Simulation summary

In2FeF4 [I4/mmm] by GGA-PBEsol → density of states within about 0.2 eV of the Fermi level 0.716 states/eV per atom, spin polarisation near the Fermi level -98.63 %, largest spin moment on one atom 3.637 μB
Ba$_2$LaCu$_3$O$_6$ [P4/mmm] by MACE-MPA-0 (machine-learned potential) → volume 15.9 Å³ per atom
SnSSe [Cc] by MS2 (remark: doubtful: it includes the strain energy of another functional's geometry) → energy relative to the I212121 order 0.043 meV/atom
NiAs-type iron telluride, uniaxial strain ε = +1% along [0001] by GGA-PBEsol → theoretical band gap 0.00 eV